Task: estimate the PW6B95-D3(BJ)//ωB97X-D3(BJ) result for gaseous IrF5 (remark: a ground state's spin is unsure; strong spin-orbit coupling is left out).
Answer: energy of the quintet relative to the triplet 26.9 kJ/mol

Q: What does CCSD(T)//ωB97X-D3(BJ) give for the gas-phase dissociative ionization e⁻ + AlMe2(PH3) → AlMe(PH3)⁺ + CH3 + 2 e⁻ (remark: not checked against measurements)?
A: The thermochemical threshold energy at 0 K is 8.83 eV.

Q: What does DD-RSH-CAM give for phosphorus at the indium position (P_In) in InAl7N8 (No. 8) (an ordered alloy) (remark: a further charge may be stable)?
A: The highest stable charge is 2 e and the lowest stable charge is 0.00 e.

Task: estimate the PBE0-D3(BJ)//ωB97X-D3(BJ) result for the TaI⁺ + I + 2e⁻ channel in electron ionization of gaseous TaI2 (remark: not checked against measurements; includes a large, rough spin-orbit shift; a ground state's spin is unsure).
Answer: thermochemical threshold energy at 0 K 10.90 eV

Task: estimate the RPBE on rescaled r²SCAN geometries result for cleavage through a sheet of Ag on Cu sites in the (111) plane of Cu (Fm-3m) (4.52 Ag per nm² or 1 per 4 primitive cells of the plane, neutral cell, cut between atomic planes 2.06 Å apart) (remark: not checked against measurements).
Answer: relaxed work of separation (both faces together) 1.899 J/m²

Task: estimate the transition-state theory with Eckart tunneling on r²SCAN-D4//ωB97X-D3(BJ) result for the vapor-phase conversion of RhCl(PF3) into RhH(CH3)Cl(PF3) via CH4 oxidative addition (remark: the same calculation in ωB97M-V missed its lab check on rates; needs a change of spin, so may be far slower; may be far slower at low pressure).
Answer: log10 of the rate constant in cm³ molecule⁻¹ s⁻¹ (100 °C, singlet path, high-pressure limit) -10.4, log10 of the rate constant in cm³ molecule⁻¹ s⁻¹ (200 °C, singlet path, high-pressure limit) -10.9, log10 of the rate constant in cm³ molecule⁻¹ s⁻¹ (300 °C, singlet path, high-pressure limit) -11.2 and log10 of the rate constant in cm³ molecule⁻¹ s⁻¹ (400 °C, singlet path, high-pressure limit) -11.3

Q: What does a mean-field microkinetic model on rev-vdW-DF2 (worse than guessing on published processes) give for CoSi2 growth by thermal ALD on silicon-terminated CoSi2(111) from cobalt acetylacetonate, Co(acac)3, then SiCl4 and finally H2 (doses: 10 Pa for 2 s then 100 Pa for 10 s then 100 Pa for 10 s, with 5 s purges, acac: acetylacetonate) (remark: this model missed its lab check; growth from the precursor alone may be false; the model has no sink for the precursor's carbon, so any that stays limits growth; no growth of CoSi2, with solid SiO2 favoured; that may be false, as this functional puts deposition too far uphill)?
A: The net Co growth per cycle (100 °C) is 0.00 atoms/nm² and the net Si growth per cycle (100 °C) is 0.00 atoms/nm².

Q: What does rev-vdW-DF2 on r²SCAN+rVV10 geometries give for Au adatom on freestanding perfect graphene, biaxially stretched by 4% (remark: the same calculation in r2SCAN+rVV10 missed its lab check)?
A: The binding energy (at its deepest site, against the free atom, positive if bound) is 0.45 eV and the energy relative to the free atom (at the transition state for passing through) is 8.63 eV.

Q: What does RPBE//rev-vdW-DF2 give for the CCHCHCCHCC/Rh(211) adsorption system (remark: the same calculation in rev-vdW-DF2 missed its lab check)?
A: The formation energy (against CH4(g) and H2(g)) is 9.82 eV.

Q: What does HSE06 give for N-doped amorphous Ga-Zn-O (one N_O, Ga:Zn = 1:5) (at an O site originally bonded to Zn at 1.82 Å, Zn at 2.05 Å, Zn at 2.12 Å, Zn at 2.18 Å) (remark: a learned potential made the glass; not checked against measurements, and a related check on crystals missed; a single hole may be bound too weakly; one site in one model)?
A: The transition level below conduction band (+1/0) is 1.59 eV, the transition level below conduction band (0/-1) is 1.01 eV, the transition level above valence band (+1/0) is 0.90 eV and the transition level above valence band (0/-1) is 1.48 eV.

Task: estimate the r2SCAN result for an O atom (bonded to 2 Ga and 1 Zn; 2.01 Å from the defect) at interstitial H (charge +1; as a hydroxyl; nearest metals Zn at 2.3 Å, Ga at 2.4 Å, Ga at 2.8 Å, Zn at 3.0 Å and Zn at 3.1 Å) in amorphous gallium zinc oxide with an atomic Ga:Zn ratio of 1:2 (remark: not checked against measurements; a learned potential made the glass; includes a lasting rearrangement of the glass; without the cell's charged background, about 0.2 eV higher per unit of positive charge; with the core hole its sign may differ).
Answer: initial-state O 1s binding-energy shift (relative to its element's mean in the defect-free film) 0.11 eV and initial-state O 1s binding-energy shift (relative to the same atom without the defect) 0.28 eV

Q: What does r2SCAN give for Be-doped wurtzite ZnO with Be on 25% of cation sites (stress-free, one quasi-random Zn36Be12O48 cell) (remark: not checked against measurements)?
A: The static permittivity perpendicular to c (at fixed strain) is 8.67 and the static permittivity along c (at fixed strain) is 10.00.